DFT results

Ni₅Pt₄ (I4/mmm, tetragonal) by r²SCAN → crystal density 15.41 g/cm3, decomposition energy ΔEd (compound minus competing phases) 24 meV/atom, cohesive energy (E_coh) 5.21 eV/atom, electronic DOS g(EF) 1.22 per eV per atom
Mo₂NbTi₂ (R-3m, rhombohedral) by r²SCAN → crystal density 7.67 g/cm3, decomposition energy ΔEd (compound minus competing phases) 0 meV/atom, electronic DOS g(EF) 1.06 per eV per atom
HNi₈Pr₄ (Pmm2, orthorhombic), no spin by r²SCAN → crystal density 8.62 g/cm3, electronic DOS g(EF) 0.322 per eV per atom
As₂Pd₇Zr (I4/mmm, tetragonal) by r²SCAN → crystal density 9.92 g/cm3, decomposition energy ΔEd (compound minus competing phases) 11 meV/atom, cohesive energy (E_coh) 4.57 eV/atom, electronic DOS g(EF) 0.45 per eV per atom
WC-type TaC (P-6m2), no spin by r²SCAN → crystal density 13.93 g/cm3, cohesive energy (E_coh) 8.03 eV/atom, electronic DOS g(EF) 0.795 per eV per atom; vs lab value: TaC (NaCl-type, Fm-3m): cohesive energy 8.485 eV per atom; TaC (cubic, Fm-3m): density 14.5 g/cm³ (293 K)
O₆Sc₃Zr (P2₁/m, monoclinic) by r2SCAN+rVV10 → crystal density 4.87 g/cm3, decomposition energy ΔEd (compound minus competing phases) 59 meV/atom, cohesive energy (E_coh) 7.32 eV/atom, electronic DOS g(EF) 0.06 per eV per atom
O₄SrTe (Pbcn, orthorhombic) by r2SCAN+rVV10 → crystal density 5.07 g/cm3, decomposition energy ΔEd (compound minus competing phases) -90 meV/atom, cohesive energy (E_coh) 4.66 eV/atom
SrZn(CO3)2 (R-3) by r²SCAN → crystal density 3.92 g/cm3, decomposition energy ΔEd (compound minus competing phases) 23 meV/atom, cohesive energy (E_coh) 5.55 eV/atom